the gas-phase ion-pair formation e⁻ + GeH2(C2H4) → GeH2⁻ + C2H4⁺ + e⁻ | PBE0-D3(BJ)//ωB97X-D3(BJ) (remark: not checked against measurements) | thermochemical reaction threshold ΔE(0 K): 9.97 eV
HfI2⁺ + I + 2e⁻ channel in electron ionization of gaseous HfI3 | r2SCAN-D4//ωB97X-D3(BJ) (remark: not checked against measurements; includes a large, rough spin-orbit shift) | thermochemical reaction threshold ΔE(0 K): 10.97 eV